With HSE06, we obtain for the (101) surface of IrNi5Zn4 (P4/mmm) (10.4 Å film) a calculated VBM–CBM gap of 0.00 eV.